{"formula": "orthorhombic ZrV3Mo2Ge4", "sg": "Amm2, no. 38", "xc": "PET-OMat-S (machine-learned potential)", "K_0 [GPa]": 161}
{"formula": "RuIrO4", "sg": "I41md", "xc": "SevenNet-0 (machine-learned potential)", "K_0 [GPa]": 238}